Compound & Symmetry & System & lab value & Method & Theoretical band gap [eV] \\
\hline
NiAgCu$_{2}$In$_{2}$(11$\bar{2}$0) slab & P3m1 & 6.6 Å film & - & HSE06 & 0.00 \\
ScIn2AlGaN5 & Cm & - & - & r2SCAN+SOC & 1.73 \\
ScCoTiSi$_{2}$(010) slab & C2/m & 7.7 Å film & - & r2SCAN & 0.00 \\
Rb$_{2}$NaRhCl$_{6}$(10$\bar{1}$0) slab & P$\bar{3}$m1 & 6.0 Å film & - & LDA & 1.72 \\
1T-SnS$_{2}$ & - & - & band gap 2.17 eV & r2SCAN+D3(BJ) & 1.78 \\
SnSi2Ge3 & Cmc21 & - & - & LDA & 0.00 \\
SnSiO4 & F-43m & - & - & LDA & 2.90 \\
ReSeTe(001) slab & F$\bar{4}$3m & 15.3 Å film & - & HSE03+SOC & 0.00 \\